DFT results

At the r2SCAN+rVV10 level, cubic Cs$_2$Ba$_2$(CO$_3$)$_3$ (I2$_1$3) shows a depth of the self-trapped hole's level of 1.87 eV and a hole self-trapping energy of 0.825 eV.

At the r²SCAN level, orthorhombic Al$_2$SiO$_5$ (Pnnm) shows a depth of the self-trapped hole's level of 2.72 eV and a hole self-trapping energy of 1.17 eV.

According to r²SCAN, monoclinic In$_4$Si$_2$O$_8$(OH)F$_3$ (Pc) has a depth of the self-trapped hole's level of 2.23 eV and a hole self-trapping energy of 0.876 eV.

At the r²SCAN level, monoclinic Mg$_7$Si$_8$O$_{22}$(O$_2$) (C2/m) shows a depth of the self-trapped hole's level of 3.41 eV and a hole self-trapping energy of 1.767 eV.